orthorhombic IrRhMo2 (010) (space group Pmm2) (MoIr termination above MoRh) was studied in r2SCAN, where its workfunction equals 4.88 eV.
The (131) surface of ScHf3S6 (space group C2/m) (ending in ScHf3S6 over ScHf3S6) was studied in r2SCAN, where its workfunction equals 3.70 eV.
Within r2SCAN, tetragonal Mn2CrGeC (001) (space group I4/mcm) (C termination above 2 Mn) is found to have a workfunction of 4.51 eV.
Within r2SCAN, trigonal RuFe2Sr3O9 (01-12) (space group P-3m1) (a half layer of O termination above SrRuO) is found to have a workfunction of 4.40 eV.
The (101) surface of ZrMnGe (space group Pnma) (ending in ZrGe over Zr) was studied in r2SCAN, where its workfunction equals 3.59 eV.
Within r2SCAN, rhombohedral SrGa3B4O12 (01-12) (space group R32) (a half layer of O termination above GaB, a half layer of O and O) is found to have a workfunction of 6.59 eV.
tetragonal MgY2Si2 (110) (space group P4/mbm) (2 Mg termination above Y) was studied in r2SCAN, where its workfunction equals 3.69 eV.
Within r2SCAN+rVV10, the (001) surface of Ba2Sb (space group I4/mmm) (ending in Ba over Sb) is found to have a workfunction of 1.64 eV.
monoclinic PdNb2Se2S4 (40-1) (space group C2/m) (Se termination above S, Nb, S and Pd) was studied in r2SCAN+rVV10, where its workfunction equals 5.73 eV.
half-Heusler PdMgSb (100) (a half layer of Pd termination above MgSb) was studied in r2SCAN, where its workfunction equals 4.30 eV.
orthorhombic Bi2Pt (001) (space group Pbca) (Bi termination above Pt) was studied in r2SCAN+rVV10, where its workfunction equals 4.27 eV.
β-WB (001) (a half layer of WB termination above WB) was studied in r2SCAN, where its workfunction equals 4.17 eV.
monoclinic Zr3Te4 (10-1) (space group C2/m) (Zr termination above Te and Te) was studied in r2SCAN+rVV10, where its workfunction equals 3.58 eV.
Within r2SCAN, rhombohedral Cu4KAs2 (0001) (space group R-3m) (a half layer of K termination above As) is found to have a workfunction of 1.32 eV.
Within r2SCAN, monoclinic FeTi2Si2 (001) (space group C2/m) (Ti termination above Si) is found to have a workfunction of 3.87 eV.
monoclinic NdP5 (110) (space group P21/m) (a half layer of P termination above NdP) was studied in r2SCAN, where its workfunction equals 4.58 eV.
Within r2SCAN, tetragonal Al2Pt5Y (101) (space group I4/mmm) (Pt termination above Pt and Al) is found to have a workfunction of 4.80 eV.
The (101) surface of TiPd6In (space group P4/mmm) (ending in 1.5 Pd (out of 2 Pd) over TiPd) was studied in r2SCAN, where its workfunction equals 4.34 eV.
Within r2SCAN, C14 Laves phase Os2Er (0001) (Er termination above 3 Os) is found to have a workfunction of 1.98 eV.
cubic PtBaSi (111) (space group P213) (a half layer of Ba termination above Si) was studied in r2SCAN, where its workfunction equals 3.14 eV.
The (10-10) surface of MgAl2Si2 (space group P-3m1) (ending in half a plane of Mg over AlSi) was studied in r2SCAN, where its workfunction equals 3.69 eV.
Within r2SCAN, tetragonal Zr2Sb (110) (space group I4/mmm) (ZrSb termination above Zr) is found to have a workfunction of 3.94 eV.
Within r2SCAN, t-Fe3B (101) (space group I-4) (B termination above Fe) is found to have a workfunction of 4.55 eV.
tetragonal TiZr2Mg (101) (space group P4/mmm) (Zr termination above Mg) was studied in r2SCAN, where its workfunction equals 3.56 eV.
Within r2SCAN, trigonal V10Si6C (10-11) (space group P-31m) (V termination above VSi) is found to have a workfunction of 3.86 eV.
Within r2SCAN, orthorhombic Ti3SiO (130) (space group Cmcm) (Si termination above Ti) is found to have a workfunction of 3.89 eV.
The (001) surface of Sr4Ca3Sn3N2 (space group Cmmm) (ending in Sr2Ca3N2 over Sr2Sn3) was studied in r2SCAN, where its workfunction equals 2.88 eV.
Within r2SCAN, L21 AlTiFe2 (100) (TiAl termination above 2 Fe) is found to have a workfunction of 3.50 eV.
Within r2SCAN, tetragonal Pd2NdO4 (211) (space group I41/a) (O termination above O and NdO) is found to have a workfunction of 4.95 eV.
CsCl-type AgY (111) (Ag termination above Y) was studied in r2SCAN, where its workfunction equals 3.33 eV.
filled skutterudite Fe4NdSb12 (100) (4 Sb termination above 4 Fe) was studied in r2SCAN, where its workfunction equals 4.68 eV.
Within r2SCAN, tetragonal Pt2HfCa (102) (space group P4/mmm) (Pt termination above CaHf) is found to have a workfunction of 3.56 eV.